DFT results

compound & space group & system & theory & remark & formation energy [eV atom⁻¹] \\
\hline
Al2Co5Cu & No. 156 & - & PET-OMat-S (machine-learned potential) & - & -0.07 \\
RbCuVN2 & P-4m2 & - & GGA-PBEsol & - & -0.34 \\
O6Pb2ScTa & No. 123 & Pmmm prior to relaxation & GGA-PBEsol & - & -2.37 \\
CdO4Sn2Zn & No. 129 & - & MACE-MPA-0 (machine-learned potential) & doubtful: it includes the strain energy of another functional's geometry & -1.21 \\